Relaxed structures from a DFT study of these cases:
- an O vacancy with added N near the interface of orthorhombic HfO2(100) on amorphous SiO2
- an O vacancy near the interface of orthorhombic HfO2(100) on amorphous SiO2

They can include metastable forms and reference structures, such as a clean host or a free molecule. Learned potentials proposed many of the starting structures, and made any amorphous part.

A periodic cell (Hf50NO173Si37, charge -3), relaxed in r2SCAN:
261
Lattice="11.2608 0 0 0.0512 11.2991 0 0 0 25.829" pbc="T T T"
O 11.177 10.223 0.043
O 2.873 5.989 0.123
O 9.647 7.976 0.097
O 6.732 1.013 0.195
O 9.293 1.906 0.235
O 4.931 7.567 0.192
O 0.371 6.794 0.319
O 7.245 8.776 0.269
O 4.81 4.066 0.384
O 2.468 10.909 0.401
Hf 9.091 4.099 0.894
Hf 2.398 1.856 0.973
Hf 1.096 5.003 1.032
Hf 3.565 9.289 1.118
Hf 11.228 8.583 1.226
Hf 4.588 5.793 1.281
Hf 6.838 10.57 1.326
Hf 10.439 0.669 1.438
Hf 5.87 2.767 1.373
Hf 8.148 7.307 1.561
O 8.823 10.799 1.72
O 4.212 1.575 1.79
O 10.912 3.598 1.776
O 6.528 6.095 1.78
O 1.863 8.404 1.876
O 7.652 3.307 2.414
O 5.224 10.042 2.367
O 0.973 1.096 2.458
O 2.027 3.378 2.461
O 9.007 5.451 2.456
O 3.104 5.551 2.601
O 4.169 7.819 2.642
O 9.887 7.955 2.628
O 11.02 10.227 2.675
O 6.451 0.982 2.76
O 7.437 9.029 2.837
O 0.66 6.117 2.94
O 5.235 4.041 2.974
O 2.992 10.647 3.035
O 9.767 1.639 3.133
Hf 4.584 0.467 3.605
Hf 0.244 2.865 3.616
Hf 7.091 5.213 3.609
Hf 2.4 7.296 3.6
Hf 9.255 9.739 3.691
Hf 5.73 8.425 3.939
Hf 7.894 1.855 4.016
Hf 3.424 4.06 3.999
Hf 10.128 6.332 4.005
Hf 1.26 10.857 3.989
O 3.478 1.955 4.449
O 10.286 4.207 4.527
O 5.665 6.4 4.494
O 1.238 8.754 4.497
O 8.101 11.107 4.572
O 0.504 1.305 5.021
O 5.077 10.297 5.011
O 7.251 3.586 5.072
O 2.716 5.808 5.093
O 9.49 8.152 5.091
O 1.662 3.546 5.219
O 3.912 8.054 5.241
O 6.14 1.308 5.317
O 8.467 5.773 5.279
O 10.696 10.364 5.254
O 0.133 6.528 5.72
O 6.909 8.765 5.678
O 2.47 11.052 5.726
O 9.11 2.024 5.771
O 4.592 4.215 5.754
Hf 0.065 8.602 6.244
Hf 2.301 1.813 6.258
Hf 9.066 4.055 6.295
Hf 4.531 6.313 6.263
Hf 6.816 10.862 6.252
Hf 10.313 0.636 6.595
Hf 5.834 2.883 6.645
Hf 1.328 5.131 6.622
Hf 8.094 7.402 6.589
Hf 3.658 9.632 6.579
O 6.385 6.198 7.109
O 1.907 8.518 7.126
O 4.106 1.727 7.18
O 10.894 3.957 7.173
O 8.633 10.773 7.161
O 0.828 1.136 7.572
O 5.401 10.196 7.644
O 7.603 3.428 7.733
O 3.108 5.65 7.673
O 9.867 7.931 7.653
O 10.993 10.177 7.802
O 6.482 1.163 7.949
O 1.98 3.379 7.908
O 8.738 5.667 7.852
O 4.262 7.945 7.855
O 0.75 6.236 8.348
O 7.496 8.514 8.348
O 9.727 1.73 8.427
O 5.228 3.953 8.432
O 3.071 10.764 8.372
Hf 2.489 7.396 8.849
Hf 4.7 0.651 8.946
Hf 0.188 2.876 8.926
Hf 6.914 5.203 8.893
Hf 9.183 9.716 8.865
Hf 1.219 10.786 9.117
Hf 10.162 6.409 9.174
Hf 7.886 1.913 9.329
Hf 3.4 4.003 9.337
Hf 5.675 8.687 9.277
O 1.202 8.725 9.647
O 5.673 6.583 9.691
O 10.262 4.325 9.814
O 3.5 1.967 9.942
O 8.141 11.184 9.89
O 0.613 1.212 10.065
O 2.717 5.818 10.248
O 9.549 8.148 10.238
O 5.122 10.436 10.25
O 10.659 10.353 10.334
O 7.255 3.712 10.412
O 8.375 5.954 10.397
O 3.861 8.174 10.526
O 6.142 1.462 10.615
O 1.568 3.542 10.598
O 11.257 6.54 11.014
O 6.949 8.905 10.983
O 9.092 2.195 11.127
O 4.616 4.29 11.062
O 2.249 10.805 11.1
Hf 4.443 6.385 11.419
Hf 0.125 8.644 11.414
Hf 9.025 4.248 11.472
Hf 2.08 1.546 11.552
Hf 6.748 10.935 11.638
Hf 10.051 0.463 11.688
Hf 8.207 7.528 11.824
Hf 1.231 5.259 11.851
Hf 5.892 3.046 12.082
O 6.36 6.316 12.158
Hf 3.349 9.493 12.246
O 1.821 8.226 12.295
O 10.814 4.023 12.523
O 8.474 11.055 12.546
N 0.324 1.423 12.655
O 3.012 5.82 12.823
O 3.499 1.052 12.924
O 9.877 8.1 12.89
O 10.981 10.215 12.896
O 8.756 5.778 12.974
O 6.115 1.271 13.124
O 5.172 10.362 13.059
O 1.914 3.377 13.236
O 7.46 3.766 13.233
O 4.614 7.72 13.161
Si 0.296 2.866 13.398
O 4.571 3.451 13.605
Si 6.088 7.189 13.563
O 7.287 8.222 13.56
Si 4.796 0.526 13.735
O 0.804 5.902 13.781
Si 10.321 9.221 13.989
Si 7.803 5.123 14.124
O 2.72 9.885 14.144
Si 3.167 3.558 14.348
Si 2.289 6.155 14.306
O 6.47 5.971 14.621
O 11.084 2.853 14.92
O 0.32 8.715 14.86
Si 1.904 8.949 15.147
O 9.188 9.593 15.097
O 2.911 4.926 15.173
O 2.57 7.467 15.192
O 4.748 0.696 15.377
O 2.836 2.39 15.443
O 8.7 4.982 15.472
O 0.401 0.359 15.954
Si 11.073 1.842 16.165
Si 4.076 1.854 16.316
O 5.03 3.177 16.511
O 9.513 7.362 16.452
O 9.509 1.631 16.559
Si 9.21 8.955 16.592
Si 9.4 5.771 16.702
O 1.831 9.571 16.676
O 10.796 5.03 17.074
Si 0.59 10.511 17.112
O 7.471 3.106 17.28
O 0.575 2.639 17.358
O 7.779 9.155 17.396
O 10.436 9.711 17.367
Si 6.009 3.603 17.715
O 3.652 1.426 17.837
Si 8.673 2.195 17.811
Si 11.053 3.82 18.134
O 6.061 5.178 18.127
O 8.605 5.572 18.083
O 0.857 0.028 18.483
O 8.032 0.959 18.623
O 9.688 3.108 18.696
Si 7.061 8.914 18.856
O 5.545 2.764 19.018
Si 7.314 5.814 18.979
O 5.444 9.05 19.137
Si 4.228 1.871 19.304
O 7.305 7.386 19.273
O 0.654 4.327 19.374
O 1.28 6.899 19.687
Si 8.41 0.104 19.936
O 7.765 9.951 19.878
Si 0.332 10.951 19.944
O 0.55 9.37 20.037
O 10.036 11.256 20.029
O 4.686 0.549 20.088
O 3.28 2.682 20.36
O 7.453 5.061 20.393
Si 1.148 5.445 20.396
O 3.078 8.73 20.401
Si 1.539 8.239 20.567
Si 4.689 8.784 20.577
O 2.616 5.104 20.942
O 0.968 0.473 21.131
O 7.948 0.921 21.223
O 5.071 4.361 21.179
O 5.205 7.434 21.305
Si 3.56 3.907 21.431
Si 4.67 0.192 21.675
Si 6.572 4.623 21.676
O 0.147 5.557 21.663
O 5.086 9.928 21.656
O 1.039 7.968 22.083
O 7.225 3.274 22.245
O 3.242 0.427 22.316
Si 7.217 1.679 22.417
O 5.711 1.107 22.497
Si 1.68 0.683 22.56
O 6.498 5.777 22.802
Si 0.429 6.651 22.844
Si 5.456 7.023 22.868
O 3.388 3.664 23.021
O 1.396 2.17 23.126
O 4.066 6.67 23.578
O 10.342 6.816 23.697
O 6.158 8.217 23.713
O 1.241 10.895 23.658
O 8.045 1.374 23.765
O 1.62 6.215 23.811
Si 2.512 2.86 24.148
Si 2.826 6.954 24.636
O 3.301 1.714 24.933
O 2.671 8.483 25.106
Si 5.874 8.624 25.247
Si 7.879 1.875 25.281
Si 10.127 6.463 25.3
Si 1.167 11.056 25.259
O 1.884 3.585 25.498
O 10.658 4.819 25.516
O 7.376 3.379 25.602
O 5.197 10.047 25.617
O 0.614 1.236 25.743
O 8.585 5.891 25.777

A periodic cell (Hf50NO173Si37, charge -1), relaxed in r2SCAN:
261
Lattice="11.2608 0 0 0.0512 11.2991 0 0 0 25.829" pbc="T T T"
O 9.636 7.992 0.018
O 11.154 10.234 0.033
O 6.698 1.087 0.134
O 2.868 6.026 0.17
O 4.926 7.648 0.224
O 9.265 1.912 0.291
O 0.335 6.779 0.333
O 7.228 8.855 0.276
O 4.852 4.154 0.414
O 2.439 10.93 0.393
Hf 2.394 1.851 0.956
Hf 9.067 4.127 0.955
Hf 1.085 4.972 0.973
Hf 3.539 9.314 1.112
Hf 11.246 8.592 1.199
Hf 4.612 5.88 1.3
Hf 6.801 10.704 1.261
Hf 10.417 0.624 1.44
Hf 5.868 2.802 1.352
Hf 8.19 7.392 1.415
O 8.75 10.712 1.744
O 4.218 1.601 1.78
O 10.859 3.688 1.836
O 6.552 6.191 1.871
O 1.848 8.426 1.893
O 0.946 1.095 2.448
O 7.665 3.326 2.412
O 2.009 3.401 2.43
O 5.317 10.054 2.403
O 8.856 5.594 2.571
O 9.89 7.908 2.562
O 6.457 1.023 2.715
O 3.2 5.569 2.658
O 4.147 7.882 2.651
O 10.989 10.202 2.673
O 0.713 6.106 2.945
O 5.283 4.004 3.024
O 7.478 8.629 3.002
O 3.017 10.671 3.015
O 9.758 1.624 3.113
Hf 4.595 0.518 3.61
Hf 0.257 2.847 3.616
Hf 7.031 5.103 3.647
Hf 2.414 7.302 3.625
Hf 9.238 9.666 3.723
Hf 7.911 1.815 4.02
Hf 3.414 4.064 4.02
Hf 10.262 6.284 4.024
Hf 5.631 8.56 3.973
Hf 1.259 10.84 3.983
O 3.47 1.964 4.444
O 10.286 4.22 4.51
O 5.792 6.496 4.472
O 1.234 8.749 4.495
O 8.05 11.056 4.516
O 0.497 1.289 5.011
O 7.257 3.562 5.047
O 5.035 10.32 5.019
O 2.727 5.808 5.11
O 9.518 8.082 5.053
O 1.659 3.54 5.204
O 8.427 5.81 5.199
O 3.915 8.051 5.243
O 10.669 10.343 5.245
O 6.137 1.299 5.293
O 4.638 4.245 5.719
O 0.163 6.509 5.726
O 6.904 8.788 5.69
O 2.448 11.042 5.713
O 9.109 2.019 5.752
Hf 2.287 1.799 6.272
Hf 9.056 4.074 6.291
Hf 4.544 6.325 6.281
Hf 0.064 8.605 6.269
Hf 6.81 10.863 6.283
Hf 10.311 0.632 6.608
Hf 8.075 7.402 6.6
Hf 3.631 9.642 6.618
Hf 5.82 2.867 6.664
Hf 1.351 5.112 6.658
O 6.39 6.191 7.101
O 1.906 8.51 7.122
O 8.634 10.768 7.139
O 4.102 1.72 7.164
O 10.885 3.946 7.151
O 0.828 1.127 7.572
O 9.863 7.922 7.631
O 5.395 10.192 7.647
O 7.603 3.419 7.703
O 3.135 5.641 7.674
O 8.74 5.659 7.818
O 4.261 7.936 7.841
O 10.991 10.171 7.797
O 6.478 1.157 7.933
O 1.976 3.375 7.897
O 0.757 6.223 8.343
O 7.493 8.505 8.336
O 9.725 1.718 8.409
O 5.227 3.931 8.418
O 3.063 10.762 8.364
Hf 0.183 2.868 8.935
Hf 6.916 5.187 8.905
Hf 2.497 7.387 8.871
Hf 9.178 9.708 8.875
Hf 4.706 0.645 8.967
Hf 1.213 10.777 9.14
Hf 10.163 6.394 9.178
Hf 7.89 1.899 9.337
Hf 5.675 8.674 9.292
Hf 3.401 3.987 9.361
O 1.195 8.714 9.634
O 5.672 6.566 9.675
O 10.252 4.315 9.796
O 3.49 1.954 9.932
O 8.126 11.172 9.864
O 0.598 1.208 10.068
O 2.713 5.807 10.246
O 9.548 8.135 10.221
O 10.652 10.342 10.332
O 5.108 10.425 10.251
O 7.257 3.697 10.396
O 8.374 5.94 10.38
O 3.861 8.159 10.505
O 6.136 1.449 10.602
O 1.568 3.532 10.588
O 11.25 6.524 11.004
O 6.951 8.896 10.965
O 9.094 2.179 11.113
O 4.62 4.279 11.051
O 2.236 10.793 11.095
Hf 4.437 6.376 11.424
Hf 0.124 8.629 11.42
Hf 9.021 4.237 11.477
Hf 2.076 1.535 11.566
Hf 6.74 10.922 11.648
Hf 10.061 0.451 11.699
Hf 8.206 7.517 11.826
Hf 1.229 5.252 11.863
Hf 5.89 3.034 12.101
O 6.356 6.313 12.145
O 1.828 8.203 12.269
Hf 3.345 9.486 12.264
O 10.815 4.008 12.512
O 8.47 11.045 12.529
N 0.326 1.413 12.661
O 3.018 5.806 12.823
O 3.502 1.025 12.917
O 9.877 8.09 12.88
O 10.98 10.197 12.893
O 8.752 5.768 12.961
O 6.113 1.257 13.117
O 4.612 7.719 13.144
O 5.179 10.348 13.062
O 1.917 3.364 13.229
O 7.465 3.761 13.221
Si 0.297 2.859 13.404
O 7.283 8.22 13.54
O 4.566 3.436 13.595
Si 6.086 7.185 13.555
Si 4.798 0.512 13.745
O 0.809 5.89 13.777
Si 10.32 9.204 13.994
Si 7.806 5.118 14.127
O 2.709 9.869 14.136
Si 2.294 6.141 14.312
Si 3.166 3.541 14.354
O 6.467 5.966 14.607
O 0.324 8.687 14.847
O 11.087 2.849 14.921
O 9.187 9.581 15.091
O 2.912 4.91 15.174
O 2.581 7.456 15.185
Si 1.901 8.932 15.153
O 4.753 0.687 15.379
O 2.842 2.369 15.44
O 8.703 4.981 15.467
O 0.401 0.351 15.948
Si 11.073 1.835 16.167
Si 4.081 1.844 16.326
O 9.509 7.359 16.446
O 5.028 3.171 16.514
O 9.508 1.632 16.551
Si 9.206 8.951 16.595
Si 9.402 5.77 16.705
O 1.827 9.561 16.671
O 10.797 5.026 17.069
Si 0.588 10.505 17.108
O 7.472 3.106 17.277
O 0.581 2.633 17.353
O 7.778 9.158 17.398
O 10.436 9.706 17.362
Si 6.012 3.601 17.719
O 3.658 1.413 17.845
Si 8.675 2.196 17.806
Si 11.059 3.815 18.127
O 6.063 5.174 18.138
O 8.605 5.573 18.085
O 0.862 0.014 18.48
O 8.04 0.956 18.616
O 9.693 3.107 18.692
Si 7.067 8.921 18.862
O 5.55 2.761 19.023
Si 7.315 5.819 18.982
O 5.451 9.066 19.152
Si 4.234 1.868 19.308
O 7.299 7.391 19.277
O 0.672 4.322 19.361
O 1.278 6.905 19.683
Si 8.42 0.11 19.932
O 7.779 9.955 19.884
Si 0.336 10.95 19.94
O 10.047 11.276 20.046
O 4.69 0.555 20.111
O 0.537 9.369 20.064
O 3.285 2.684 20.365
O 7.462 5.082 20.408
Si 1.163 5.444 20.375
O 3.077 8.745 20.4
Si 1.544 8.242 20.563
Si 4.688 8.799 20.581
O 2.633 5.12 20.933
O 1.003 0.475 21.113
O 7.952 0.94 21.213
O 5.081 4.373 21.184
O 5.186 7.445 21.324
Si 3.57 3.918 21.415
Si 4.685 0.199 21.694
Si 6.578 4.642 21.682
O 0.175 5.534 21.659
O 5.082 9.931 21.678
O 1.073 7.95 22.091
O 7.225 3.294 22.266
O 3.263 0.442 22.359
Si 7.231 1.697 22.405
Si 1.692 0.684 22.543
O 5.735 1.103 22.524
O 6.488 5.791 22.823
Si 0.448 6.632 22.826
Si 5.45 7.038 22.875
O 3.391 3.68 23.015
O 1.399 2.163 23.134
O 4.068 6.702 23.626
O 1.228 10.904 23.649
O 10.347 6.784 23.672
O 6.155 8.238 23.731
O 8.085 1.412 23.756
O 1.606 6.214 23.853
Si 2.521 2.865 24.122
Si 2.813 6.967 24.654
O 3.314 1.745 24.95
O 2.64 8.495 25.148
Si 5.854 8.689 25.238
Si 1.139 11.079 25.238
Si 7.898 1.931 25.252
Si 10.139 6.445 25.262
O 1.877 3.591 25.48
O 10.633 4.796 25.508
O 7.408 3.432 25.604
O 5.182 10.114 25.619
O 0.58 1.248 25.754
O 8.59 5.899 25.8

A periodic cell (Hf50NO173Si37, charge -2, net moment 1 μB), relaxed in r2SCAN:
261
Lattice="11.2608 0 0 0.0512 11.2991 0 0 0 25.829" pbc="T T T"
O 11.162 10.221 0.043
O 2.878 5.993 0.14
O 9.641 7.967 0.063
O 6.727 1.006 0.191
O 4.935 7.587 0.212
O 9.283 1.887 0.255
O 0.357 6.781 0.324
O 7.246 8.797 0.273
O 4.842 4.099 0.387
O 2.452 10.908 0.396
Hf 9.089 4.09 0.904
Hf 2.389 1.85 0.965
Hf 1.096 4.982 0.999
Hf 3.547 9.286 1.098
Hf 11.224 8.579 1.216
Hf 4.604 5.813 1.293
Hf 6.826 10.591 1.328
Hf 10.429 0.643 1.446
Hf 5.874 2.771 1.361
Hf 8.173 7.318 1.492
O 4.209 1.594 1.791
O 10.9 3.614 1.787
O 6.544 6.143 1.824
O 8.795 10.753 1.75
O 1.847 8.411 1.876
O 7.652 3.307 2.41
O 2.023 3.386 2.448
O 5.234 10.058 2.393
O 0.957 1.094 2.458
O 8.978 5.47 2.477
O 3.135 5.564 2.618
O 9.874 7.931 2.605
O 4.145 7.856 2.651
O 11.005 10.209 2.68
O 6.446 0.995 2.751
O 0.678 6.111 2.941
O 7.42 8.87 2.9
O 5.253 4.052 2.98
O 2.991 10.672 3.04
O 9.76 1.632 3.127
Hf 4.573 0.511 3.606
Hf 0.248 2.858 3.614
Hf 7.082 5.165 3.611
Hf 2.388 7.3 3.605
Hf 9.237 9.708 3.71
Hf 7.897 1.841 4.019
Hf 3.418 4.072 4.003
Hf 10.189 6.307 4.012
Hf 5.623 8.556 3.965
Hf 1.251 10.854 3.992
O 3.474 1.977 4.455
O 10.288 4.213 4.518
O 5.766 6.505 4.481
O 1.229 8.755 4.496
O 8.072 11.09 4.552
O 0.496 1.306 5.02
O 5.043 10.325 5.019
O 7.256 3.583 5.057
O 2.728 5.817 5.093
O 9.489 8.118 5.069
O 1.661 3.554 5.212
O 8.454 5.797 5.238
O 3.903 8.07 5.245
O 6.137 1.312 5.313
O 10.673 10.357 5.255
O 4.629 4.252 5.724
O 0.149 6.526 5.714
O 6.905 8.793 5.675
O 2.451 11.059 5.728
O 9.106 2.028 5.765
Hf 2.29 1.818 6.269
Hf 9.06 4.07 6.292
Hf 4.546 6.333 6.259
Hf 0.058 8.608 6.255
Hf 6.814 10.874 6.274
Hf 10.31 0.643 6.604
Hf 1.341 5.13 6.636
Hf 8.076 7.412 6.593
Hf 3.632 9.652 6.61
Hf 5.828 2.888 6.651
O 6.386 6.204 7.106
O 1.9 8.526 7.127
O 4.102 1.738 7.174
O 10.89 3.962 7.162
O 8.631 10.783 7.156
O 0.826 1.142 7.576
O 9.859 7.934 7.639
O 5.393 10.205 7.645
O 7.601 3.432 7.718
O 3.124 5.658 7.663
O 8.735 5.672 7.834
O 4.259 7.951 7.847
O 10.988 10.182 7.802
O 6.479 1.17 7.944
O 1.977 3.389 7.902
O 0.752 6.239 8.341
O 7.49 8.522 8.338
O 9.725 1.734 8.419
O 5.226 3.952 8.423
O 3.063 10.774 8.373
Hf 0.185 2.881 8.931
Hf 6.914 5.203 8.9
Hf 2.492 7.397 8.858
Hf 9.179 9.72 8.872
Hf 4.703 0.66 8.958
Hf 1.211 10.789 9.132
Hf 10.161 6.407 9.173
Hf 7.887 1.915 9.334
Hf 3.401 4.002 9.348
Hf 5.671 8.689 9.284
O 1.198 8.727 9.642
O 5.672 6.584 9.682
O 10.255 4.328 9.805
O 3.493 1.97 9.937
O 8.134 11.187 9.879
O 0.602 1.218 10.068
O 2.715 5.819 10.243
O 9.548 8.148 10.227
O 5.113 10.439 10.25
O 10.654 10.354 10.335
O 7.255 3.711 10.403
O 8.373 5.954 10.389
O 3.86 8.174 10.515
O 6.137 1.463 10.609
O 1.566 3.545 10.593
O 11.254 6.538 11.006
O 6.95 8.909 10.972
O 9.091 2.194 11.122
O 4.618 4.292 11.055
O 2.239 10.806 11.099
Hf 4.44 6.388 11.421
Hf 0.124 8.642 11.416
Hf 9.021 4.25 11.476
Hf 2.075 1.548 11.56
Hf 6.743 10.935 11.643
Hf 10.053 0.463 11.695
Hf 8.205 7.529 11.824
Hf 1.229 5.262 11.857
Hf 5.89 3.047 12.091
O 6.357 6.32 12.151
O 1.824 8.22 12.281
Hf 3.345 9.496 12.254
O 10.813 4.021 12.518
O 8.47 11.056 12.539
N 0.323 1.423 12.66
O 3.014 5.818 12.821
O 3.5 1.045 12.919
O 9.877 8.099 12.883
O 10.979 10.211 12.896
O 8.753 5.779 12.968
O 6.112 1.27 13.12
O 5.174 10.361 13.059
O 1.915 3.376 13.233
O 7.462 3.77 13.226
O 4.613 7.725 13.152
Si 0.295 2.868 13.402
O 7.284 8.227 13.548
O 4.568 3.45 13.6
Si 6.087 7.193 13.559
Si 4.795 0.524 13.739
O 0.806 5.901 13.779
Si 10.321 9.215 13.991
Si 7.805 5.126 14.126
O 2.714 9.882 14.14
Si 2.292 6.153 14.308
Si 3.166 3.554 14.351
O 6.469 5.976 14.614
O 11.084 2.853 14.921
O 0.323 8.704 14.852
Si 1.904 8.944 15.149
O 9.187 9.583 15.095
O 2.912 4.923 15.172
O 2.578 7.466 15.186
O 4.749 0.694 15.377
O 2.839 2.384 15.441
O 8.702 4.982 15.469
O 0.402 0.354 15.95
Si 11.075 1.838 16.165
Si 4.077 1.851 16.321
O 5.031 3.173 16.515
O 9.519 7.356 16.452
O 9.511 1.628 16.556
Si 9.212 8.948 16.595
Si 9.405 5.767 16.704
O 1.831 9.568 16.673
O 10.799 5.023 17.072
Si 0.591 10.508 17.11
O 7.474 3.099 17.283
O 0.582 2.633 17.354
O 7.782 9.147 17.398
O 10.438 9.707 17.364
Si 6.012 3.594 17.722
O 3.65 1.42 17.839
Si 8.678 2.19 17.812
Si 11.06 3.813 18.131
O 6.065 5.167 18.14
O 8.607 5.566 18.083
O 0.859 0.022 18.482
O 8.042 0.951 18.622
O 9.695 3.103 18.697
Si 7.069 8.907 18.86
O 5.549 2.749 19.021
Si 7.32 5.807 18.985
O 5.452 9.045 19.143
Si 4.229 1.861 19.305
O 7.31 7.379 19.28
O 0.671 4.318 19.367
O 1.288 6.894 19.684
Si 8.418 0.098 19.936
O 7.774 9.944 19.881
Si 0.337 10.944 19.942
O 0.555 9.363 20.043
O 10.044 11.252 20.039
O 4.676 0.537 20.093
O 3.286 2.675 20.366
O 7.466 5.058 20.402
Si 1.164 5.437 20.386
O 3.086 8.727 20.402
Si 1.55 8.233 20.563
Si 4.697 8.781 20.579
O 2.632 5.105 20.94
O 0.984 0.467 21.125
O 7.952 0.919 21.22
O 5.085 4.355 21.186
O 5.205 7.43 21.315
Si 3.572 3.905 21.426
Si 4.675 0.184 21.679
Si 6.585 4.62 21.682
O 0.167 5.54 21.659
O 5.093 9.922 21.664
O 1.06 7.954 22.084
O 3.251 0.414 22.339
O 7.236 3.272 22.261
Si 7.222 1.675 22.412
O 5.715 1.105 22.498
Si 1.686 0.672 22.554
O 6.505 5.774 22.813
Si 0.444 6.637 22.832
Si 5.463 7.019 22.871
O 3.395 3.662 23.02
O 1.404 2.156 23.132
O 4.076 6.668 23.597
O 10.351 6.797 23.683
O 6.159 8.217 23.724
O 1.23 10.891 23.656
O 8.05 1.362 23.764
O 1.619 6.206 23.826
Si 2.522 2.852 24.137
Si 2.83 6.945 24.639
O 3.311 1.72 24.946
O 2.67 8.475 25.119
Si 5.872 8.638 25.248
Si 7.882 1.864 25.274
Si 10.135 6.444 25.277
Si 1.15 11.058 25.252
O 1.885 3.58 25.49
O 10.655 4.8 25.506
O 7.383 3.369 25.603
O 5.195 10.059 25.632
O 0.598 1.234 25.751
O 8.588 5.877 25.77
